DFT results

HISS predicts that the Zr-Sc-Pt-Zn compound ZrSc7Pt4Zn2 in Cm (middle one of the dopant pairs) has an average DOS within approximately ±0.4 eV of the Fermi level of 0.480 states/eV per atom.
DFT (r2SCAN) gives a neutral Mo-on-Ge antisite (next to 2 Ge and 8 Nb) in Nb4MoGe3 in C2/c (32-atom cell) an average DOS within approximately ±0.4 eV of the Fermi level of 0.541 states/eV per atom.
DFT (r2SCAN) gives O substituting for B in RuB2 in Pmmn (1 in 16) an average DOS within approximately ±0.4 eV of the Fermi level of 0.225 states/eV per atom.
hybrid DFT (HSE06) gives a neutral vacancy on the La sublattice (V_La) in La-Ni-Zn compound La2Ni2Zn in Immm (cell size N_atoms = 30) an average DOS within approximately ±0.4 eV of the Fermi level of 0.568 states/eV per atom.
r²SCAN+rVV10 predicts that a neutral Ni antisite on the Cu site (Ni_Cu) (site 1 of 2) in Ni-Cu compound Ni3Cu4 in I4/mmm (cell size N_atoms = 35) has an average DOS within approximately ±0.4 eV of the Fermi level of 0.813 states/eV per atom, a spin polarization ratio near the Fermi energy of -41.35 % and a maximum local spin moment of 0.710 μB.
DFT (PBEsol) gives a neutral vacancy on the Hf sublattice (V_Hf) (next to 6 Hf, 1 Sc and 5 Zr) in Sc-Hf-Zr compound Sc3Hf4Zr4 in P-1 (cell size N_atoms = 44) an average DOS within approximately ±0.4 eV of the Fermi level of 1.350 states/eV per atom.
hybrid DFT (HSE06) gives a neutral vacancy on the Pd sublattice (V_Pd) (site 3 of 3) in Ba-Sr-Pd-Sn compound Ba2SrPd4Sn3 in P-4m2 (cell size N_atoms = 30) an average DOS within approximately ±0.4 eV of the Fermi level of 0.531 states/eV per atom.
BEEF-vdW predicts that a neutral Cr vacancy in Sc2MoCr in P4mm (32-atom cell) has an average DOS within approximately ±0.4 eV of the Fermi level of 1.125 states/eV per atom.
DFT (r2SCAN) gives the Cr-Fe-Pt compound CrFePt6 in P4/mmm an average DOS within approximately ±0.4 eV of the Fermi level of 0.921 states/eV per atom, a spin polarization ratio near the Fermi energy of 29.06 % and a maximum local spin moment of 3.549 μB.
optB88-vdW gives La2YSb2 in P4/mbm an average DOS within approximately ±0.4 eV of the Fermi level of 0.943 states/eV per atom.
TM gives platinum silicide (Pt3Si) in C2/m an average DOS within approximately ±0.4 eV of the Fermi level of 0.327 states/eV per atom.
r²SCAN+SOC gives Ge substituting for C (next to 3 Hf and 3 Ti) in Hf5Ti2C3N4 in R3m (16.7% Ge) (remark: doubtful: the average over energy may be far from the value at the Fermi level itself, and can even change the other way) an average DOS within approximately ±0.4 eV of the Fermi level of 0.304 states/eV per atom.
DFT (PBEsol) gives a substitutional As impurity at the Sn site (As_Sn) (next to 1 Bi and 5 Sb) in tin bismuth antimonide (Sn5BiSb4) in Fmmm (1-in-15 replacement) an average DOS within approximately ±0.4 eV of the Fermi level of 0.496 states/eV per atom.
DFT (r2SCAN) gives a substitutional Cd impurity at the Al site (Cd_Al) in copper aluminum diselenide in R3m (1-in-7 replacement) an average DOS within approximately ±0.4 eV of the Fermi level of 0.157 states/eV per atom.
DFT-LDA gives a neutral Au antisite on the Pd site (Au_Pd) (site 2 of 3) in Pd-Au-Al compound Pd5AuAl6 in P2/m (cell size N_atoms = 24) an average DOS within approximately ±0.4 eV of the Fermi level of 0.250 states/eV per atom.
DFT (PBEsol) predicts that a substitutional Bi impurity at the Si site (Bi_Si) in hexagonal yttrium disilicide (1-in-16 replacement) has an average DOS within approximately ±0.4 eV of the Fermi level of 0.498 states/eV per atom.
HISS predicts that Y5Ir2In4 in Pbam has an average DOS within approximately ±0.4 eV of the Fermi level of 0.397 states/eV per atom.
DFT (PBEsol) predicts that the Zn-Al compound Zn3Al5 in R-3m has an average DOS within approximately ±0.4 eV of the Fermi level of 0.362 states/eV per atom and a highest Gamma-point phonon wavenumber of the calculated cell of 361.5 1/cm.
r²SCAN+D3(BJ) gives potassium hexabromoosmate in I4/m an average DOS within approximately ±0.4 eV of the Fermi level of 0.341 states/eV per atom, a spin polarization ratio near the Fermi energy of -98.92 % and a maximum local spin moment of 1.370 μB.
DFT (PBEsol) gives a neutral Ti antisite on the Ag site (Ti_Ag) in Ti-Ag-Al compound TiAgAl2 in P4/mmm (cell size N_atoms = 32) an average DOS within approximately ±0.4 eV of the Fermi level of 0.609 states/eV per atom.
hybrid DFT (HSE06) predicts that a substitutional P impurity at the N site (P_N) in hafnium molybdenum nitride (HfMoN) in P3m1 (1-in-9 replacement) has an average DOS within approximately ±0.4 eV of the Fermi level of 0.293 states/eV per atom.
r²SCAN+SOC predicts that a substitutional Cd impurity at the Au site (Cd_Au) in lanthanum gold germanide (LaAu2Ge2) in I4/mmm (1-in-10 replacement) has an average DOS within approximately ±0.4 eV of the Fermi level of 0.260 states/eV per atom.
optB86b-vdW predicts that a substitutional Ge impurity at the Ga site (Ge_Ga) in Ir-Ni-Ga compound Ir2Ni5Ga in Fmmm (1-in-4 replacement) has an average DOS within approximately ±0.4 eV of the Fermi level of 1.353 states/eV per atom.
DFT (PBEsol) predicts that a substitutional As impurity at the Pt site (As_Pt) in A15 Mo3Pt in Pm-3n (x_As = 12.5%) has an average DOS within approximately ±0.4 eV of the Fermi level of 0.895 states/eV per atom.
mBEEF gives a substitutional Nb impurity at the Ta site (Nb_Ta) (next to 4 Co and 8 Ru) in Ta-Ru-Co compound Ta2Ru5Co in P4/mmm (x_Nb = 12.5%) an average DOS within approximately ±0.4 eV of the Fermi level of 1.058 states/eV per atom.
rev-vdW-DF2 predicts that TaW3S4Se4 in Pmm2 has an average DOS within approximately ±0.4 eV of the Fermi level of 0.313 states/eV per atom.
TPSS gives neutral interstitial C (C_i) in zirconium titanium molybdenum carbide (Zr2TiMoC4) in R3m (cell size N_atoms = 32) an average DOS within approximately ±0.4 eV of the Fermi level of 0.258 states/eV per atom.
DFT (r2SCAN) gives a substitutional N impurity at the O site (N_O) in BaSrHfNbO6 in F-43m (1-in-24 replacement) an average DOS within approximately ±0.4 eV of the Fermi level of 0.207 states/eV per atom.
SCAN+rVV10 predicts that a substitutional La impurity at the Hf site (La_Hf) (site 1 of 2) in hafnium tantalum selenide (Hf4TaSe10) in P-1 (1-in-8 replacement) has an average DOS within approximately ±0.4 eV of the Fermi level of 0.221 states/eV per atom.
GAM gives the Ti-Nb-Pt compound TiNb2Pt in P4_2/mmc an average DOS within approximately ±0.4 eV of the Fermi level of 0.969 states/eV per atom.
DFT (PBEsol) predicts that Ta2TiNb3W8Cr2 in Pm has an average DOS within approximately ±0.4 eV of the Fermi level of 0.733 states/eV per atom, a highest Gamma-point phonon wavenumber of the calculated cell of 289.1 1/cm and a TaNb2W4Cr–TaTi2W4Cr mixing energy (R-3m endmembers as reference) of -3.032 meV/atom.
DFT (PBEsol) predicts that the Zr-Mn-Pt compound ZrMnPt2 in I4/mmm has an average DOS within approximately ±0.4 eV of the Fermi level of 0.680 states/eV per atom, a spin polarization ratio near the Fermi energy of -44.96 % and a maximum local spin moment of 3.376 μB.